Computed values

compound	symmetry	case	functional	remark	result
CH3NHCCH on the (101) face of Al/Cu-terminated θ-CuAl2	-	-	rev-vdW-DF2	-	smallest bond length between C of the adsorbate and Al of the surface 1.97 Å; smallest bond length between C of the adsorbate and Cu of the surface 2.13 Å; C–H bond distance in the adsorbate 1.10 Å; intramolecular C–C bond length of the adsorbed species 1.41 Å; max. C-N bond length (adsorbate) 1.45 Å; N–H bond distance in the adsorbate 1.02 Å
amorphous In2O3	-	O atom (bonded to 4 In; 3.40 Å from the defect) at an O vacancy holding one H (charge +1; as H on metal; the missing O was bonded to 4 In; nearest metals In at 2.3 Å, In at 2.4 Å, In at 2.5 Å, In at 2.5 Å and In at 3.0 Å)	r2SCAN meta-GGA	such values missed their lab check; a learned potential made the glass	nuclear quadrupole coupling constant C_Q of ¹⁷O -1.21 MHz; electric field gradient asymmetry parameter 0.15
monoclinic ZrO2	P21/c	C on O's site next to N on O's site, charge +2, spin 1/2, on the O site with 3 Zr at a mean 2.09 Å and the O site with 3 Zr at a mean 2.09 Å, about C1 symmetry	HSE06 hybrid DFT	-	total net spin on carbon atoms 0.38 electrons; total net spin on nitrogen atoms 0.20 electrons; total net spin on oxygen atoms 0.14 electrons; total net spin on zirconium atoms 0.27 electrons
(101) surface of α-cristobalite SiO2 with 4.9 Q³ silanols per nm²	-	reaction O-Si(SiCl3)Cl2* + NH3 → O-SiCl2(NH2)* + SiHCl3 (co-reactant's ligand exchange; following O-H* + Si2Cl6 → O-Si(SiCl3)Cl2* + HCl; the grafted Si is bonded to one O of the surface; SiCl3 = trichlorosilyl), 1.63 nm² supercell	r²SCAN+rVV10	so low a frequency is only rough	lower bound on the magnitude of the TS imaginary frequency 92 cm^-1
Zn_3 cluster on TiN(111) with O at 100% of the next-layer N sites	-	lowest-energy 3D or upright configuration	r²SCAN+rVV10	the heaped form may be barely stable, or a saddle; an idealized termination	shortest intracluster Zn–Zn distance 2.36 Å; nearest-neighbor distance to a surface O atom 2.09 Å; Q_Bader of the cluster 1.06 e; Hirshfeld net spin population N↑ − N↓ of the cluster 0.5 Bohr magnetons; cluster–support adhesion energy, E_adh (gas-phase cluster fixed in the adsorbed geometry as reference, positive for binding) 1.82 eV
SiH3CH3 on PtSi(011) (axes b < a < c), Si termination, precovered with 15.8 Si per nm²	-	surface cell area 1.58 nm²	rev-vdW-DF2	this method missed its lab check on clean surfaces; the search may have missed a lower arrangement of the layer	adsorption energy (negative values indicate binding) -0.34 eV; shift in adsorption energy vs. the clean surface (positive if weaker) -0.04 eV
pentatitanium trisilicide	P63/mcm	Ge interstitial migration	optB86b-vdW on r²SCAN geometries	not checked against measurements	diffusion barrier along [001] 2.42 eV; upper limit on the migration energy for diffusion in all three dimensions 5.02 eV; highest saddle-point energy along the Ge diffusion path relative to bulk Ge 2.10 eV; energy of the true interstitial relative to the lowest-energy configuration, in which it occupies a host site 0.07 eV; migration barrier for purely interstitial diffusion, without occupying a host lattice site 2.35 eV
ZrC	Fm-3m	Cd migration by the interstitial mechanism	r2SCAN meta-GGA	not checked against measurements	3D migration barrier 2.84 eV; highest saddle-point energy along the Cd diffusion path relative to bulk Cd 10.78 eV; energy of the true interstitial relative to the lowest-energy configuration, in which it occupies a host site 1.64 eV; migration barrier for purely interstitial diffusion, without occupying a host lattice site 1.21 eV
AB-type thermal ALD of Ni on Ni(111) (A = Ni(CO)4, B = 1,3-cyclohexadiene)	-	doses: 10 Pa for 2 s then 100 Pa for 10 s, with 5 s purges, chd: 1,3-cyclohexadiene	a mean-field microkinetic model on RPBE//rev-vdW-DF2 (worse than guessing on published processes)	this model missed its lab check; the model has no sink for the precursor's carbon, so any that stays limits growth; unlimited, CVD-like growth from an endless supply of gas, with solid C favoured	net growth per cycle (GPC) of Ni at 200 °C 80000 atoms/nm²; net growth per cycle (GPC) of Ni at 300 °C 170000 atoms/nm²; net growth per cycle (GPC) of Ni at 400 °C 160000 atoms/nm²
5-atom Mn cluster on the β-Si3N4(10-10) surface with NH2 and NH groups at 4.5 and 4.5 per nm², respectively	-	most favorable adsorption geometry found, cluster unreacted with the surface	rev-vdW-DF2	the same calculation in r2SCAN+rVV10 missed its lab check; may include a change of the surface itself	single-atom removal energy, referenced to an isolated adatom on the surface 1.76 eV
Ge4SeS3	P-1	Hf on Ge's site, an ordered alloy, on the 2i site with 3 S neighbours at a mean 2.44 Å	DD-RSH-CAM	a less sure level	luminescence band width at 300 K for capture of a hole by the defect with charge +1 0.25 eV
cluster of 4 platinum atoms on hydroxylated monoclinic HfO2(-111) with terminal and bridging OH densities of 2.3 and 2.3 per nm²	-	most favorable adsorption geometry found, cluster unreacted with the surface	HSE06+D3(BJ)//r²SCAN+rVV10	the same calculation in r2SCAN+rVV10 missed its lab check	energy gain per atom on clustering of isolated adatoms (positive if clustering is favorable) 0.33 eV; per-atom atomisation energy of the adsorbed cluster into gas-phase atoms, leaving the clean slab 3.86 eV
aqueous reaction of H3PO4 with Si(OH)3–NHSi(NH2)3 (a molecular model of silicon nitride) to cleave the Si–N linkage	-	associative attack at 1 molar etchant, with 3 more water molecules included explicitly	r²SCAN-D4/SMD//B3LYP-D4	this method missed its lab check; in ωB97M-V/SMD it lies below a neighboring minimum, so is no barrier from that side	Gibbs energy of the Si–N cleavage transition state (TS2) at 25 °C measured from the reactants at infinite separation -13.7 kJ mol⁻¹
isolated Nb adatom on Cu(111)	-	-	r²SCAN+rVV10	this method missed its lab check on barriers	E_d (hopping, easiest direction) 0.021 eV
indium gallium zinc oxide	P2/m	Va_Ga-Al_Ga complex, cation-ordered cell, M = 0 μB at charge -1, M = 1 μB at charge -2, metastable structure in charge state -1	HSE06 hybrid DFT	one charge is never the lowest (negative U); a lower electronic state was found; such barriers missed their lab check, and real ones can be far lower	hole capture barrier E_b (classical, CCD, initial charge state q = -2) 0.07 eV; Marcus barrier height for hole trapping at the defect with charge -2 0.07 eV
Al6Re	Cmcm	off-stoichiometric, +0.2 at.% Re	PBEsol + dilute-defect thermodynamics	the same calculation in r2SCAN missed its lab check on diffusion in compounds; a lower path may exist; may depend on the cell's size	effective activation energy for divacancy-mediated diffusion along the c axis at 300 °C (formation + migration) 6.02 eV